We ran transition-state theory on rev-vdW-DF2//r2SCAN+rVV10 (no better than guessing on published processes) on the initial uptake of isopropoxodimethylaluminium after the inhibitor acetylacetone (enol) (100 Pa; a full layer wherever it stays) on Cu(111) (clean) vs. a-SiO2 (4.1 OH nm⁻²) (gas-phase precursor at a pressure of 10 Pa) (remark: this method missed its lab check on sticking probabilities; first steps on ideal surfaces, not a film's selectivity; one patch of a glass that a learned potential made; the limits are for a further step that takes 1 s or no time; the reference surface relaxed to a lower form; the slab has a lower form; this approach missed its lab check on selectivity; uptake on Cu(111) is rough; uptake on SiO2 may be too high) and found that its lower bound on the orders of magnitude by which uptake is faster on Cu(111) than on SiO2 at 250 °C is -1.3, its lower bound on the orders of magnitude by which uptake is faster on Cu(111) than on SiO2 at 350 °C is -1.9, its upper bound on log10 of the uptake-rate ratio, Cu(111) to SiO2, at 250 °C is -0.1 and its upper bound on log10 of the uptake-rate ratio, Cu(111) to SiO2, at 350 °C is -0.4.